DFT results

| Compound | Symmetry | Method | Theoretical minimum vertical band gap [eV] |
|---|---|---|---|
| As1 O6 P1 Y2 | R3m, #160 | r2SCAN+rVV10 | 3.884 |
| F2 Se1 Th1 | Pmmn, #59 | DD-r2SCANH | 3.872 |